{"compound": "orthorhombic TiCr2Si6", "space_group": "C222, no. 21", "system": "(001) face, 12.7 Å film", "method": "LDA", "remark": "doubtful", "theoretical band gap [eV]": 0.00}
{"compound": "Cd2HgS2Se", "space_group": "P3m1", "system": "(11-20) surface, 4.3 Å film", "method": "PBE", "theoretical band gap [eV]": 1.70}
{"compound": "HgZnTe2", "space_group": "R3m", "system": "(11-20) surface, 8.9 Å film", "method": "HSEsol", "ionization energy [eV]": 5.60}
{"compound": "monoclinic RhSi", "space_group": "P2_1/c, no. 14", "method": "PET-MAD-S 1.6 (machine-learned potential)", "energy of formation [eV/atom]": -0.82, "experiment": "RhSi (P213): formation enthalpy = -122.17 kJ/mol"}
{"compound": "monoclinic In2TeSe", "space_group": "Cm, no. 8", "system": "two-dimensional structure, 1 layer", "method": "r2SCAN+D3(BJ)", "cleavage energy [J/m2]": 0.25}
{"compound": "hexagonal In3Sr", "space_group": "P6_3/mmc, no. 194", "method": "PBEsol", "lattice constant a [Å]": 6.919, "lattice constant c [Å]": 5.231, "density [g/cm³]": 6.618, "mean distance to the nearest neighbour [Å]": 3.229, "shortest distance between two atoms [Å]": 3.175}
{"compound": "monoclinic Hf3TiAuZn", "space_group": "Cm, no. 8", "method": "PBEsol", "energy of formation [eV/atom]": -0.31}
{"compound": "InN", "system": "(11-20) film, about 7 Å thick", "method": "PBE", "electron affinity [eV]": 4.81}
{"compound": "hexagonal ZnTe", "space_group": "P6_3mc, no. 186", "system": "(11-20) face, 6.4 Å film", "method": "BLYP", "electron affinity [eV]": 2.69, "experiment": "ZnTe (zincblende, F-43m): electron affinity = 3.53 eV"}
{"compound": "trigonal WMo3N4", "space_group": "P-3m1, no. 164", "system": "P substituting for N (next to 6 Mo), 1 in 16", "method": "WC", "density of states within about 0.4 eV of the Fermi level [states/eV per atom]": 0.414}
{"compound": "Sr3HfNb2O9", "space_group": "Cmmm", "method": "MACE-MPA-0 (machine-learned potential)", "volume [Å³/atom]": 13.8}
{"compound": "trigonal Hg2SSe", "space_group": "P3m1, no. 156", "system": "neutral vacant Se site, under -3% of biaxial strain in the (0001) plane, 36-atom cell, from the pure elements", "method": "MACE-MPA-0 (machine-learned potential)", "defect formation energy [eV]": 0.84}
{"compound": "trigonal Pt3S2Se4", "space_group": "P-3m1, no. 164", "system": "Bi substituting for Pt (next to 6 Se), 1 in 12", "method": "PBE+D3(BJ)", "lattice constant a [Å]": 3.717, "lattice constant c [Å]": 14.74, "mean distance from the doped site to its 6 nearest neighbours [Å]": 2.784, "change in volume per atom [%]": 3.418}
{"compound": "B2 ScAg", "space_group": "Pm-3m, no. 221", "method": "PBE", "density of states within about 0.2 eV of the Fermi level [states/eV per atom]": 0.838, "mean Fermi velocity [10⁵ m/s]": 4.400}
{"compound": "Mn3Ir", "space_group": "P63/mmc", "system": "neutral Mn-on-Ir antisite, 24-atom cell", "method": "LDA", "remark": "doubtful: the run may have ended in a false, metastable or unconverged electronic or spin state", "density of states within about 0.4 eV of the Fermi level [states/eV per atom]": 1.100, "net spin moment of the cell [μB]": 0.000, "largest spin moment on one atom [μB]": 0.000}
{"compound": "HgS", "system": "(110) thin film, about 12 Å thick, with Se for the outermost S", "method": "WC", "theoretical band gap [eV]": 0.35}
{"compound": "D022-TiGa3", "system": "(100) face, 7.6 Å film", "method": "PBEsol", "density of states within about 0.2 eV of the Fermi level [states/eV per atom]": 0.756}
{"compound": "tetragonal Zr2CO", "space_group": "P4/mmm, no. 123", "system": "(110) face, 9.2 Å film", "method": "LDA (VWN)", "density of states within about 0.2 eV of the Fermi level [states/eV per atom]": 0.403}
{"compound": "monoclinic Ge3Si3N8", "space_group": "C2, no. 5", "system": "B substituting for Si (site 2 of 2), 1 in 6", "method": "LDA", "remark": "doubtful: it includes the strain energy of another functional's geometry", "substitution energy [eV]": 2.77}
{"compound": "monoclinic W2SeTe3", "space_group": "Pm, no. 6", "system": "two-dimensional structure, 2 layers", "method": "optB88-vdW", "remark": "doubtful", "work function [eV]": 4.92}
{"compound": "monoclinic In5P2As3", "space_group": "Cm, no. 8", "system": "C substituting for P (site 2 of 2), 1 in 6", "method": "PBEsol", "theoretical gap between filled and empty levels [eV]": 0.000}
{"compound": "epsilon-TiO", "system": "(10-11) face, 9.5 Å film", "method": "MACE-MPA-0 (machine-learned potential)", "surface energy [J/m2]": 1.14}
{"compound": "B4C2TeSe", "system": "two-dimensional structure", "method": "revPBE", "remark": "doubtful", "work function [eV]": 2.65}
{"compound": "tetragonal BaCdPbO4", "space_group": "I4mm, no. 107", "method": "SevenNet-l3i5 (machine-learned potential)", "volume [Å³/atom]": 17.1}
{"compound": "delta′-NbN", "space_group": "P63/mmc", "system": "neutral N interstitial, 36-atom cell", "method": "PBE+D2", "density of states within about 0.4 eV of the Fermi level [states/eV per atom]": 0.204}
{"compound": "hexagonal Sc3Al", "space_group": "P6_3/mmc, no. 194", "method": "LDA", "density of states within about 0.4 eV of the Fermi level [states/eV per atom]": 1.360}
{"compound": "orthorhombic Sc2TaNbO8", "space_group": "C222, no. 21", "method": "PBE", "remark": "doubtful: it includes the strain energy of another functional's geometry", "energy of mixing from ScTaO4 and ScNbO4 in the I-4m2 structure [meV/atom]": 0.342}
{"compound": "beta-PtI2", "space_group": "P2_1/c, no. 14", "system": "(010) face, 12.8 Å film", "method": "PBEsol", "electron affinity [eV]": 5.05}
{"compound": "wurtzite CdS", "space_group": "P63mc", "system": "Au substituting for Cd, 1 in 18", "method": "PBEsol", "substitution energy [eV]": 2.39}
{"compound": "rhombohedral LaMo6S8", "space_group": "R-3, no. 148", "system": "neutral native S interstitial, 30-atom cell", "method": "PBE", "largest shift of a host atom [Å]": 0.665}
{"compound": "tetragonal NaAuF4", "space_group": "I4/mcm, no. 140", "method": "PBEsol", "mean electronic relative permittivity": 2.547, "long-wavelength refractive index (mean over directions)": 1.596, "birefringence (extraordinary less ordinary index)": 0.043}
{"compound": "γ-KNO3", "system": "Na substituting for K, 1 in 7", "method": "r2SCAN", "substitution energy [eV]": 0.52}